We ran r2SCAN shifted to the HSE06 gap on monoclinic Cs2H2As2O7 [C2/c] and found that its refractive index (589 nm, nearly ⊥ bc plane) is 1.60, its index of refraction along b at a wavelength of 589 nm is 1.64 and its n at 589 nm along the indicatrix axis 9° from the crystallographic c axis is 1.65.

When monoclinic ScGaI4 [C2/m] is calculated with r2SCAN+rVV10 shifted to the HSE06 gap, the refractive index (589 nm, nearly ⊥ bc plane) is 2.41, the index of refraction along b at a wavelength of 589 nm is 2.90 and the n at 589 nm along the indicatrix axis 3° from the crystallographic c axis is 3.58.